Simulation summary

Within HSE06+D3, KPbLaSn2Te5 (space group R3m) is found to have a theoretical minimum vertical gap between the valence and conduction bands of 1.14 eV and a ρ of 6.24 g/cm³.
Li2CuGe (lithium copper germanide) (space group F-43m) was studied in r2SCAN meta-GGA, where its signed spin polarisation of the current (majority +, minority −) equals 0.00 %, its lowest plasma frequency ω_p along any direction equals 7.00 eV, its largest principal plasma frequency equals 7.00 eV, its ρ × λ equals 9.9 10⁻¹⁶ Ω m², its resistivity × electron MFP, best axis equals 9.9 10⁻¹⁶ Ω m² and its product of bulk resistivity and mean free path along the least favourable axis equals 9.9 10⁻¹⁶ Ω m².
Within r2SCAN+rVV10, from the optical spectrum, BiTeSe3 (space group P21/m) is found to have a conduction-electron plasma energy of 2.07 eV.
Within r2SCAN with the gap of HSE06, with independent particles, GeSiB5 (space group C2) is found to have a highest principal refractive index n_max (λ → ∞) of 3.01 and a single-oscillator energy E_0 of 5.6 eV.
BaGe2Te5 (space group I-42d) (temperature: 300) was studied in r2SCAN+rVV10, where its c-axis lattice thermal conductivity at room temperature from the Boltzmann transport equation with r2SCAN equals 0.18 W m-1 K-1.
Li5BaYHgSb4 (space group P3m1) was studied in r2SCANh, where its formation energy from the elements equals -0.9 eV per atom.
Within TASK, AuScO2 (gold scandium oxide) (space group R-3m) is found to have a TASK-calculated energy separation between the lowest direct gap and the fundamental gap of 0.33 eV.
CdSc2O4 (cadmium scandium oxide) (space group Pnma) was studied in r2SCAN meta-GGA, where its formation energy from the elements equals -3.1 eV per atom.